At the the RPA on two polymorphs (on r²SCAN's orbitals) level, ZrCl₄ in P2₁2₁2, no. 18 shows an energy above the other polymorph in the random phase approximation of 43 meV per atom.